| formula | case | functional | remark | result |
|---|---|---|---|---|
| reaction Al(acac)(CH3)* → Al(acac)* + CH3* on Al-terminated θ-CuAl2(001) precovered with 10.9 O per nm² | 1.46 nm² cell, acac: acetylacetonate | RPBE//rev-vdW-DF2 | the surface itself rearranges; the layer rearranges into a lower form than its reference; the layer has a lower arrangement that the search missed; the barrier may be too high, as the path starts above the reactants' lowest state; counts from the reactant's rearranged layer; the top may be too high, as its layer is in a higher form than the reactant's; may include a further rebuilding of the surface; the path may rise further; only an estimate, as no saddle converged | Ea from the adsorbed reactant 3.14 eV |
| gas-phase ligand exchange between NbI5 and Si2H6 to form NbHI4 and SiH3SiH2I | - | CCSD(T)//ωB97X-D3(BJ) | not checked against measurements | ΔH of reaction at 298 K 7.1 kJ mol⁻¹ |